Computed values

We ran PET-MAD-S 1.6 (machine-learned potential) on stannite-type Cu2ZnGeSe4 (under uniaxial strain of -2.4% in the [100] direction) and found that its lowest optical phonon at the zone centre (negative if imaginary) is 61.98 cm⁻¹.

We ran r²SCAN on Al4NAs2P [I-4] and found that its electron effective mass is 0.24 electron masses.

We ran PBEsol on monoclinic Ag4SrPbO4 [C2, monoclinic] and found that its transverse speed of sound in a polycrystal is 1.242 km/s and its elastic Debye temperature is 161.1 K.

We ran r²SCAN on tetragonal ZrWFe2 [P4/mmm, tetragonal] and found that its magnetic moment is 0.6 μB per atom.

We ran PET-OMat-S (machine-learned potential) on orthorhombic NbMo4Si [Amm2, orthorhombic] (under uniaxial strain of +2% in the [001] direction) and found that its lowest optical phonon at the zone centre (negative if imaginary) is 82.72 cm⁻¹.

When orthorhombic NbRuRhCu [Pmmm, orthorhombic] is calculated with HSEsol, the density of states within about 0.2 eV of the Fermi level is 0.652 states/eV per atom and the mean Fermi velocity is 3.823 10⁵ m/s.

When Sr2Cu2SiGe [P-6m2] is calculated with r²SCAN, the volume is 23 Å³ per atom.

When tetragonal MoCoNi2Al2 [I4/mmm, tetragonal] is calculated with PBEsol, the volume is 12 Å³ per atom.

We ran PBEsol on tetragonal GdSeF [P4/nmm, tetragonal] and found that its density is 7.960 g/cm³, its mean distance to the nearest neighbour is 2.622 Å, its lattice constant a is 3.885 Å, its lattice constant c is 7.054 Å and its mean distance from the Se site to its 13 nearest neighbours is 3.157 Å. In experiments on it, a = 3.93, c = 7.08 Å (PbFCl type).

When monoclinic ordered Ta0.5Nb0.5W4Mo [Cm, monoclinic] is calculated with HSE06, the density of states within about 0.4 eV of the Fermi level is 0.338 states/eV per atom.

We ran r²SCAN on KAlGeO4 [I-4] and found that its theoretical band gap is 4.8 eV.

We ran PET-OMAD-S (machine-learned potential) on tetragonal ordered AlP0.6Sb0.4 [I-4m2, tetragonal] and found that its elastic constant C44 is 44.72 GPa, its Poisson's ratio (Hill average) is 0.292, its Vickers hardness (empirical estimate) is 5.001 GPa, its longitudinal speed of sound in a polycrystal is 5.829 km/s, its transverse speed of sound in a polycrystal is 3.159 km/s and its elastic Debye temperature is 365.9 K.

We ran HSE06 on rhombohedral Al2CO [R-3m, rhombohedral] and found that its formation energy is -1.4 eV per atom.

We ran HSE06 on orthorhombic Al2B4N3P3 [C222, orthorhombic] (under uniaxial strain of +1.5% in the [100] direction) and found that its theoretical smallest direct gap is 1.505 eV.

When cubic InN [F-43m, cubic] ((001) in-plane biaxial strain of -1.2%) is calculated with HSE06, the theoretical smallest direct gap is 0.478 eV. Measurements on unstrained InN (zincblende, F-43m) find a band gap of 0.61 eV (direct).

We ran PET-OMat-S (machine-learned potential) on Zn5SSe4 [I-4] and found that its volume is 23 Å³ per atom.